Calculated properties

| compound | symmetry | system | method | remark | result |
|---|---|---|---|---|---|
| monoclinic ScCu2O4 | C2/c, no. 15 | magnesium at the scandium position, 1-in-4 replacement | r²SCAN+D3(BJ)-ATM | doubtful: the cells may differ in a second way, such as a distortion that only some of them made, so their differences needn't come from the stated change | electronic DOS in a window of about ±0.4 eV centered on the Fermi energy 0.244 states/eV per atom |
| Co6NiAgCu4 | Cm | - | HSE06 | - | electronic DOS in a window of about ±0.4 eV centered on the Fermi energy 0.310 states/eV per atom; spin polarization ratio near the Fermi energy -25.97 %; max. atomic spin moment ms 2.332 μ_B; energy of mixing ΔE_mix (reference states: Co3AgCu2 and Co3NiCu2, both in space group Amm2) 26.38 meV/atom |
| D022 NbPd3 | I4/mmm, no. 139 | - | HLE17 | - | electronic DOS in a window of about ±0.4 eV centered on the Fermi energy 0.628 states/eV per atom |
| rhombohedral Ba2SrRuO6 | R-3, no. 148 | - | r2SCAN | not the ground state | electronic DOS in a window of about ±0.4 eV centered on the Fermi energy 0.349 states/eV per atom; spin polarization ratio near the Fermi energy 98.74 %; max. atomic spin moment ms 1.412 μ_B |